Calculated properties

LaNaTe2 (space group P-3m1, trigonal) | MGGAC | calculated band gap: 2.11 eV
AgNb6Ta (space group Pm-3, cubic) | HSE06 | bulk elastic modulus: 183 GPa
Cd6S5Se (space group P3m1) | PBEsol (remark: doubtful) | mean clamped-ion dielectric constant: 6.667 | lattice thermal conductivity at 300 K, averaged over x, y and z: 7.400 W/m-K | lattice thermal conductivity perpendicular to the c axis at 300 K: 7.966 W/m-K | c-axis component of the lattice thermal conductivity tensor at 300 K: 6.269 W/m-K | directionally averaged lattice thermal conductivity at 300 K without isotope scattering: 7.657 W/m-K | long-wavelength refractive index n∞ averaged over polarisation directions: 2.582
ordered MgHfAs0.5P1.5 (space group Pm, monoclinic) | r²SCAN (remark: without LO-TO splitting) | top zone-centre optical mode: 332 1/cm
Ni2Rh3CoAl2 (space group Fmmm, orthorhombic) | PET-OMat-S (machine-learned potential) | enthalpy of formation: -0.43 eV/atom
Ag2Ca3 (space group Immm, orthorhombic) | r²SCAN | enthalpy of formation: -0.22 eV/atom
Mo3S2SeTe3 (space group Cm, monoclinic), at 6 gigapascals | r2SCAN+rVV10 | calculated min. direct gap: 0.961 eV
BiCdInBr6 (space group P312, trigonal) | EV93 | mean clamped-ion dielectric constant: 4.075 | long-wavelength refractive index n∞ averaged over polarisation directions: 2.019